First-principles data

HSE06-D3(BJ)//r2SCAN+rVV10 run on bare wurtzite ZnO(10-10), etch step CF4(g) → CF3 (on 1 O) + F (on 2 Zn) (CF4 breaking its C-F bond), 1.34 nm² cell (remark: not checked against measurements) finished: adsorption energy before reaction (negative if bound) = -0.23 eV, reaction energy (from the separated reactants to the product) = -1.48 eV
HSE06-D3(BJ)//r2SCAN+rVV10 with a CCSD(T) cluster correction run on F-terminated Si(111) with one F per top-layer Si atom, etch step (*Si)3Si• + BCl3(g) → (*Si)3SiCl + BCl2(g) (the dangling bond taking Cl from BCl3), 1.15 nm^2 surface supercell (remark: not checked against measurements) finished: adsorption energy before reaction (negative if bound) = -0.31 eV, reaction energy (from the separated reactants to the separated products) = 0.92 eV, reaction energy (from the separated reactants to the adsorbed products, before desorption) = 0.72 eV, desorption energy of the gaseous product = 0.20 eV
HSE06-D3(BJ)//r2SCAN+rVV10 run on α-cristobalite SiO2(101) with a surface NH2 density of 4.9 nm⁻², reaction N-H* + ZrCl4 → N-ZrCl3* + HCl (first ligand exchange), slab area 1.63 nm² per cell (remark: not checked against measurements; the surface is metastable, as it has a lower form) finished: adsorption energy before reaction (negative if bound) = -1.80 eV, reaction energy (from the separated reactants to the separated products) = -0.41 eV, reaction energy (from the separated reactants to the adsorbed products, before desorption) = -0.73 eV, desorption energy of the gaseous product = 0.32 eV
HSE06-D3(BJ)//r2SCAN+rVV10 run on Cl-covered Si(001)-2×1, reaction AsH3(g) + Cl* → AsH2* + HCl(g) (exchange with a surface group; the two bonds swap partners) at a surface Ge atom next to Si, 2.36 nm² cell (remark: not checked against measurements) finished: adsorption energy before reaction (negative if bound) = -0.20 eV, reaction energy (from the separated reactants to the separated products) = -0.15 eV, reaction energy (from the separated reactants to the adsorbed products, before desorption) = 0.02 eV
RPBE//r2SCAN+rVV10 run on H/Ge(111), reaction Si3H8(g) + H* → SiH3* + Si2H6(g) (exchange with a surface group; the two bonds swap partners) at a surface Ge atom, periodic surface cell, 1.25 nm² (remark: not checked against measurements) finished: adsorption energy before reaction (negative if bound) = 0.26 eV, reaction energy (from the separated reactants to the separated products) = -0.15 eV, reaction energy (from the separated reactants to the adsorbed products, before desorption) = -0.01 eV, desorption energy of the gaseous product = -0.14 eV
ωB97M-V//r2SCAN+rVV10 with a CCSD(T) cluster correction run on NH2/NH-terminated β-Si3N4(0001) (6.0 NH2 nm⁻², 6.0 NH nm⁻²), reaction N-SiCl3* + N2H4 → N-SiCl2(NHNH2)* + HCl (co-reactant's ligand exchange; following N-H* + SiCl4 → N-SiCl3* + HCl; the grafted Si is bonded to one NH of the surface), periodic surface cell, 1.50 nm² (remark: not checked against measurements) finished: adsorption energy before reaction (negative if bound) = -0.60 eV
ωB97M-V//r2SCAN+rVV10 run on 4H-SiC(0001) with single-bilayer steps and hydrogen passivation everywhere but the reaction site, reaction H(g) + SiH2Cl* → SiH2* + HCl(g) (abstraction by a radical) at a surface C atom at a step's edge, C-H at a neighbouring site, 2.62 nm² periodic surface cell (remark: not checked against measurements) finished: adsorption energy before reaction (negative if bound) = -0.15 eV
r2SCAN+rVV10 run on clean GaN(0001)-2×2 with Ga adatoms, reaction H2O(g) → OH* + H* (dissociative adsorption; OH goes to the Ga rest atom and H to the Ga adatom) at an adatom and the nearest rest atom (bare Ga and bare Ga), 1.05 nm² cell (remark: not checked against measurements) finished: adsorption energy before reaction (negative if bound) = -1.39 eV, reaction energy (from the separated reactants to the product) = -1.75 eV